Calculated properties

lithium ozonide(010) surface (Imm2), 5.0 Å slab by TASK -> theoretical E_gap 0.00 eV
In2Ga3P4As (Imm2) by HSE06 hybrid DFT -> theoretical E_gap 1.77 eV
Sr2Ti2AsSbOF2(100) surface (I4mm), 6.1 Å slab by HSE06 hybrid DFT -> theoretical E_gap 0.00 eV
WPt12(001) surface (Im-3), 7.4 Å slab by r2SCAN meta-GGA -> theoretical E_gap 0.00 eV
GdRu2B2 (Fddd) by LDA+U -> theoretical E_gap 0.00 eV
barium disilicide, (010)-oriented slab, approx. thickness 8 Å, Ca instead of the outermost Ba by DFT (PBEsol) -> theoretical E_gap 0.00 eV
Mg3ZnGa4 (Immm), (100) surface, 4.5 Å film by HSE06 hybrid DFT -> theoretical E_gap 0.00 eV
Ag2S3(100) surface (Fdd2), 15.0 Å slab by HSE06 hybrid DFT -> theoretical E_gap 1.82 eV
Y2GaSi2, (100)-oriented slab, thickness t ≈ 8 Å (ordered-cell indices), Lu substitution at the outermost Y sites by HISS -> theoretical E_gap 0.00 eV
Ag3Te(10-10) surface (P63/mmc), 10.7 Å slab by HSE06 hybrid DFT -> theoretical E_gap 0.32 eV
Ru2ZnAl3 (P4/mmm), (101) surface, 5.8 Å film by HSE06 hybrid DFT -> theoretical E_gap 0.00 eV
Ba3SrNb2O9 (P-3m1) by HSE06 hybrid DFT -> theoretical E_gap 4.41 eV
HfMoGe (Pnma), (001) surface, 4.1 Å film by HSE06 hybrid DFT -> theoretical E_gap 0.00 eV
KLiZnTe2(100) surface (C2/m), 12.0 Å slab by DFT-LDA -> theoretical E_gap 1.56 eV
PtSbAs(010) surface (P21/c), 9.4 Å slab by HSE06 hybrid DFT -> theoretical E_gap 0.00 eV
K2Cd3SnP4(010) surface (Cm), 6.4 Å slab by r2SCAN meta-GGA -> theoretical E_gap 0.00 eV
CuBi (Pmma) by BEEF-vdW -> theoretical E_gap 0.00 eV; vs measured: CuBi (phase not stated): band gap 0 eV (a metal, no gap)
Ba2CrF6 (Cmce) by r2SCAN meta-GGA -> theoretical E_gap 1.83 eV
CdSbSe2I (C2/m), (100) surface, 13.5 Å film by HSE06 hybrid DFT -> theoretical E_gap 1.17 eV
HfZrSn(10-10) surface (P-62m), 13.3 Å slab by HSE06 hybrid DFT -> theoretical E_gap 0.00 eV
beta-TeI (C2/m), sheet, 2 layers by HSE06+D3(BJ) -> theoretical E_gap 1.59 eV; vs measured: bulk TeI (β, C2/m): band gap 0.78 eV (single crystal, thermal gap from conductivity, electrical conductivity vs temperature)
HfTa2Mn3, (110)-oriented slab, approx. thickness 9 Å, Co instead of the outermost Mn by HSE06 hybrid DFT -> theoretical E_gap 0.00 eV
RhIn2 (P-62m), (10-10) surface, 6.4 Å film by HISS -> theoretical E_gap 0.00 eV
Pt5AgZn6(010) surface (Cmmm), 18.0 Å slab by DFT (PBEsol) -> theoretical E_gap 0.00 eV